| formula | system | theory | remark | result |
|---|---|---|---|---|
| amorphous SiO2 with 4.1 OH per nm² | etch step (*O)2Si(OH)2 + H2O(g) → (*O)Si(OH)3 + *OH (H2O breaking the Si-O back bond), at a site where one Si atom starts bonded to O at 1.60, O at 1.63, O at 1.64, O at 1.64 Å, 1.45 nm² cell | r2SCAN+rVV10 | not checked against measurements; one patch of a glass that a learned potential made; one site of one small amorphous model; the surface is metastable, as it has a lower form | adsorption energy before reaction (negative if bound) -0.63 eV |
| Si(100)-(2×1), with one H on each dimer atom | etch step Br2(g) → Br (on its neighbour Si) + Br (on the site's own Si), with the surface's Si-Si parted (the first reaction of Br2 near the Si-Si back bond of (*Si)2(*SiH)SiH), 1.18 nm² cell | r2SCAN+rVV10 | not checked against measurements | adsorption energy before reaction (negative if bound) -0.36 eV; reaction energy (from the separated reactants to the product) -2.66 eV |
| chlorine-terminated Si(001)-2×1 surface | reaction GeH4(g) + Cl* → H* + GeH3Cl(g) (exchange with a surface group; the two bonds swap partners) at a surface Ge atom next to Si, 2.36 nm² cell | RPBE//r2SCAN+rVV10 | not checked against measurements | adsorption energy before reaction (negative if bound) 0.08 eV; reaction energy (from the separated reactants to the separated products) -0.15 eV; reaction energy (from the separated reactants to the adsorbed products, before desorption) 0.87 eV; desorption energy of the gaseous product -1.02 eV |